Calculated properties

With DFT-r2SCAN, we obtain for a sheet of CrAlSe3 (Cmc2_1) (layer count 2) a largest local magnetic moment (spin contribution) of 3.054 Bohr magnetons.
With HISS, we obtain for a (010) film of Sr2FeTaO6 (~11 Å thick, outermost O replaced by Se) (remark: doubtful: the result may owe much to the strain of another method's geometry) a largest local magnetic moment (spin contribution) of 4.226 Bohr magnetons.
With DFT-PBEsol, we obtain for Ba3CaRu4O12 (Amm2) (remark: doubtful) a largest local magnetic moment (spin contribution) of 1.115 Bohr magnetons.
With HISS, we obtain for HgFeC4N4S4 (I-4) (remark: doubtful: the cell isn't fully relaxed) a largest local magnetic moment (spin contribution) of 3.501 Bohr magnetons.
With HSEsol, we obtain for the (10-10) face of rubidium iron molybdate (RbFeMo2O8) (P-3) (film thickness 14.8 Å) (remark: not the ground state) a largest local magnetic moment (spin contribution) of 4.183 Bohr magnetons.
Calculations on W substituting for Zr in monoclinic ZrO2 (P21/c) (1 in 8) with SCAN (remark: doubtful: differences from other cells or methods may come from unequal k-meshes, smearings or other settings) yield a largest local magnetic moment (spin contribution) of 1.450 Bohr magnetons.
With PBEsol+U, we obtain for Mg5CuO6 (C2/m) a largest local magnetic moment (spin contribution) of 0.737 Bohr magnetons.
With SCAN+rVV10, we obtain for KTmS2 (R-3m) a largest local magnetic moment (spin contribution) of 1.914 Bohr magnetons.
Calculations on Y2V2O7 (Fd-3m) with HISS yield a largest local magnetic moment (spin contribution) of 0.890 Bohr magnetons.
Calculations on Nb substituting for Si (site 2 of 2) in α-Si3N4 (P31c) (1 in 24) with DFT-r2SCAN (remark: doubtful: two programs disagree under PBEsol) yield a largest local magnetic moment (spin contribution) of 0.472 Bohr magnetons.
Calculations on NaCu2H2Se2O10 (C2/m) with DFT-PBEsol yield a largest local magnetic moment (spin contribution) of 0.272 Bohr magnetons.
With DFT-r2SCAN, we obtain for KRb2TiCl6 (R-3) a largest local magnetic moment (spin contribution) of 0.875 Bohr magnetons and a mixing energy relative to K3TiCl6 and Rb3TiCl6 in the R-3 structure of -13.80 meV per atom.
Calculations on the (010) face of YbNiC2 (Amm2) (film thickness 4.5 Å) with DFT (LDA) (remark: 4f levels left out; 4f moments left out) yield a largest local magnetic moment (spin contribution) of 0.000 Bohr magnetons.
With PBEsol+SOC, we obtain for rhombohedral neodymium oxyfluoride a largest local magnetic moment (spin contribution) of 2.791 Bohr magnetons and a maximum absolute site-resolved orbital moment m_orb of 2.175 Bohr magnetons.
With DFT-PBEsol, we obtain for a neutral hydrogen vacancy (V_H) in Fr2PdH6 (Fm-3m) (36-atom simulation cell) (remark: doubtful: differences from other cells or methods may come from unequal k-meshes, smearings or other settings) a largest local magnetic moment (spin contribution) of 0.165 Bohr magnetons.
With DFT-HSE06, we obtain for the (100) face of uranium oxysulfide (UOS) (P4/nmm) (film thickness 3.7 Å) a largest local magnetic moment (spin contribution) of 1.663 Bohr magnetons.
Calculations on vanadium at the niobium position in Li2NbO3 (C2/m) (on 1 of 6 sublattice sites) with DFT-HSE06 (remark: doubtful: two programs disagree under PBEsol) yield a largest local magnetic moment (spin contribution) of 1.591 Bohr magnetons.
Calculations on AgCuF6 (R-3) with r²SCAN+rVV10 yield a largest local magnetic moment (spin contribution) of 1.070 Bohr magnetons.
With DFT-PBEsol, we obtain for SrMnF5 (C2/c) (remark: not the ground state) a largest local magnetic moment (spin contribution) of 3.308 Bohr magnetons.
Calculations on the (11-20) surface of wurtzite MnTe (P63mc) (4.4 Å film) with optB86b-vdW (remark: not the ground state) yield a largest local magnetic moment (spin contribution) of 4.321 Bohr magnetons.
Calculations on nickel at the palladium position (Ni_Pd) in LaPd2F8 (C2/m) (on 1 of 6 sublattice sites) with DFT-r2SCAN yield a largest local magnetic moment (spin contribution) of 1.853 Bohr magnetons.
With r²SCAN0, we obtain for gallium at the lead position (Ga_Pb) in Sr4HgPb2 (R-3m) (on 1 of 8 sublattice sites) a largest local magnetic moment (spin contribution) of 0.152 Bohr magnetons.
With r²SCAN+D3(BJ), we obtain for a sheet of VCdI4 (C2/m) (2 layers) a largest local magnetic moment (spin contribution) of 2.788 Bohr magnetons.
With DFT-r2SCAN, we obtain for ReOCl4 (I4) a largest local magnetic moment (spin contribution) of 0.754 Bohr magnetons.